{"formula": "amorphous In-Zn-O with In:Zn = 2:1", "case": "In atom (bonded to 6 O; 3.34 Å from the defect) at interstitial H (charge -1; as H on metal; nearest metals In at 1.7 Å, Zn at 1.8 Å, In at 2.1 Å, In at 3.3 Å and In at 3.4 Å)", "xc": "DFT (r2SCAN)", "remark": "such values missed their lab check, which had only other elements; a learned potential made the glass; usually not the lowest form at this charge", "quadrupole coupling C_Q of ¹¹⁵In [MHz]": 161, "field-gradient asymmetry η": 0.83}
{"formula": "Ruddlesden-Popper phase Ba3Hf2O7", "case": "(001) film at -2% biaxial strain, space group Ccce, the ideal Ruddlesden-Popper cell's axes a ≤ b", "xc": "DFT-PBEsol", "remark": "the same calculation in r2SCAN+rVV10 missed its lab check; r2SCAN+rVV10 missed a lab check of how strain shifts anatase's soft mode", "soft-mode frequency along a [cm-1]": 114, "soft-mode frequency along b [cm-1]": 114, "soft-mode frequency along c [cm-1]": 133, "soft-mode share of the ionic permittivity along a": 0.15, "soft-mode share of the ionic permittivity along b": 0.15, "soft-mode share of the ionic permittivity along c": 0.23}
{"formula": "β-Si3N4(0001) functionalized with 6.0 NH2 and 6.0 NH per square nanometer", "case": "reaction B-N-H* + AlCl3 → B-N-AlCl2* + HCl (next cycle's ligand exchange; following N-H* + BCl3 → N-BCl2* + HCl and then N-BCl2* + NH3 → N-BCl(NH2)* + HCl and then N-BCl(NH2)* + NH3 → N-B(NH2)2* + HCl; the grafted B is bonded to one NH of the surface), 1.50 nm² supercell", "xc": "transition-state theory on HSE06-D3(BJ)//r2SCAN+rVV10", "remark": "r2SCAN+rVV10 missed its lab check on barriers; the products lie above the transition state", "log10 of the rate constant of crossing the barrier in s⁻¹ (from the adsorbed state, 100 °C)": 3.8, "log10 of the rate constant of crossing the barrier in s⁻¹ (from the adsorbed state, 200 °C)": 5.7, "log10 of the rate constant of crossing the barrier in s⁻¹ (from the adsorbed state, 300 °C)": 7.0, "log10 of the rate constant of crossing the barrier in s⁻¹ (from the adsorbed state, 400 °C)": 7.9}
{"formula": "AlN(10-10) fully covered with Al–NH2 and N–H groups (one adsorbate per top-layer Al or N)", "case": "band of the N-C stretch of CH3 bonded to N (mixed with the N-C stretch of CH2 bonded to C and N; C-C stretch of CH3 bonded to C; the highest in wavenumber of 3 such; one mode per cell) at the reacting site after the step N-H* + Hf(NEtMe)4 → N-Hf(NEtMe)3* + HNEtMe, cell area 0.9 nm²", "xc": "rev-vdW-DF2", "remark": "the product may have lower forms", "harmonic wavenumber [cm-1]": 1114}
{"formula": "bare Rh(111)", "case": "F atom (in F5W; bonded to W; F-W 1.89 Å) of the adsorbed product of the step WF6 → WF5* + F*, coverage 1.01 per nm²", "xc": "r2SCAN on r2SCAN+rVV10 geometries", "remark": "the product may have lower forms", "Bader charge of F (ground state) [e]": -0.59}
{"formula": "intermetallic Al3Sc", "sg": "Pm-3m", "case": "substitutional Si solute on the Al site at a coherent (111) twin boundary, reflection twin boundary, value at this site minus that at its bulk site", "xc": "r2SCAN (VASP)", "remark": "not checked against measurements", "site energy (0.0 Å from the fault's middle, beside 8 Al and 4 Sc) [eV]": -0.164, "site energy (2.3 Å from the fault's middle, beside 8 Al and 4 Sc) [eV]": 0.015, "site energy (4.7 Å from the fault's middle, beside 8 Al and 4 Sc) [eV]": -0.011}
{"formula": "Cu", "sg": "Fm-3m", "case": "adsorbed I* on the (111) facet, A step (close-packed, square microfacet) on (557), unreconstructed, 12.4-Å-wide terraces, 1 I/7.6 Å of step at the step, I–Cu coordination 1 (foot) + 1 (edge) + 2 (terrace)", "xc": "DFT-PBEsol", "height above the unrelaxed step edge [Å]": 0.25, "offset from the unrelaxed step edge towards the lower terrace [Å]": 2.69, "shortest I-Cu distance [Å]": 2.66}
{"formula": "unpassivated Cu2O(111) surface", "case": "etch step *Cu + *OH + HCl(g) → *Cu-Cl + H2O(g) (HCl turning OH into H2O; once the site has reacted with 1 HCl), 1.24 nm² surface cell", "xc": "rev-vdW-DF2//r2SCAN+rVV10", "remark": "not checked against measurements; a barrierless path may exist; a higher saddle may lie on the way; other bonds change too; the saddle covers only a later part of the step; the surface is metastable, as it has a lower form", "activation barrier (from the adsorbed state) [eV]": 0.00, "transition-state energy (relative to the separated reactants) [eV]": -0.41, "overall barrier (largest rise from any state to a later one, desorption included) [eV]": 0.28}
{"formula": "the reaction Ir(CH2CHCH2)3* → Ir(CH2CHCH2)2* + CH2CHCH2* on Ir(111) precovered with 5.6 CO per nm²", "case": "1.61 nm² cell", "xc": "rev-vdW-DF2", "remark": "this method missed its lab check on clean surfaces' barriers; the barrier may be too high, as the path starts above the reactants' lowest state; any barrier to entering the layer is left out; no saddle was found on the path", "energy of the proposed path's top relative to the gas-phase reactant [eV]": -0.62}
{"formula": "Ge dangling bond with two Ge and one O back bonds near the Ge(001)/SiO2 interface", "case": "0.6 Å into the Ge from interface 1, total charge 0, reaction: Ge• + NH3 → Ge-NH2 + H", "xc": "HISS", "remark": "one path at one site in one model; the bonds that change differ from those named; the released atom ends up bonded, not free; not checked against measurements", "reverse barrier [eV]": 0.39}
{"formula": "Cl-Si(100) surface (2×1, 1 Cl on each dimer atom)", "case": "etch step ClF(g) → Cl (on the site's neighbour Si and a further Si) + F (on the site's own Si), with the surface's Si-Si parted, and Si-Cl formed (the first reaction of ClF near the Si-Si dimer bond of (*Si)2(*SiCl)SiCl), 1.18 nm² surface cell", "xc": "rev-vdW-DF2//r2SCAN+rVV10", "remark": "not checked against measurements; a ligand bridges two atoms, which the equation doesn't show", "reaction energy (from the separated reactants to the product) [eV]": -2.65}
{"formula": "gas-phase dissociation CoCp(py)⁺ → CoCp⁺ + pyridine", "case": "py: pyridine", "xc": "ωB97M-V//ωB97X-D3(BJ)", "remark": "not checked against measurements", "dissociation energy at 0 K [eV]": 2.67}
{"formula": "amorphous HfO2 with 6.7 OH per nm²", "case": "reaction O-H* + HfCp(NMe2)3 → O-Hf(C5H5)(NMe2)2* + HNMe2 (first ligand exchange), 1.19 nm² cell", "xc": "r2SCAN+rVV10", "remark": "this method missed its lab check on barriers; no saddle was found; one patch of a glass that a learned potential made; the barrier from the intact adsorbed state is unknown", "activation barrier (from the start of the path) [eV]": 0.00, "overall barrier (largest rise from any state to a later one, desorption included) [eV]": 0.69}
{"formula": "α-GaN", "case": "gallium-site potassium (K_{Ga}), charge -1, spin 1/2, about Cs symmetry, nucleus: Ga with 4 N at 1.93 to 1.96 Å, 1.96 Å from the atom with the most spin", "xc": "hybrid DFT (HSE06)", "quadrupole coupling eQVzz/h of ⁶⁹Ga [MHz]": 21.2, "field-gradient asymmetry η": 0.12, "net spin on the atom (in its Voronoi cell) [electrons]": -0.004, "net s spin on the atom (in its PAW sphere) [electrons]": -0.005, "net p spin on the atom (in its PAW sphere) [electrons]": -0.012, "net d spin on the atom (in its PAW sphere) [electrons]": 0.009}
{"formula": "alpha-Al2O3", "sg": "R-3c", "case": "oxygen-site tellurium (Te_{O}), net magnetization 0 μB (q = +4), 1 μB (q = +3)", "xc": "HISS", "remark": "it has rearranged away from the named sites; one charge is never the lowest (negative U); an unsure charge correction", "mass-weighted displacement ΔQ between the charge states (+4/+3) [amu^½ Å]": 3.01, "largest displacement of an atom between the charge states (+4/+3) [Å]": 0.23}
{"formula": "gaseous Zr(OMe)4(NHMe2)", "case": "name: (dimethylamine)tetramethoxozirconium", "xc": "ωB97X-D3(BJ)", "zero-point energy [eV]": 7.125}